compound & system & theory & remark & initial-state contribution to the O 1s binding energy shift from the average over O atoms in the defect-free film [eV] & initial-state oxygen 1s core-electron binding energy minus that of the same atom without the defect [eV] \\
\hline
amorphous In-Ga-Zn oxide (In:Ga:Zn = 1:1:4) & O atom (bonded to 1 Ga and 3 Zn; 2.74 Å from the defect) at interstitial H (charge -1; as H on metal; nearest metals Zn at 1.6 Å, Zn at 1.8 Å, Zn at 2.7 Å, Zn at 3.0 Å and Ga at 3.1 Å) & r²SCAN & not checked against measurements; a learned potential made the glass; usually not the lowest form at this charge; without the cell's charged background, about 0.2 eV higher per unit of positive charge; with the core hole its sign may differ & 0.07 & -0.07 \\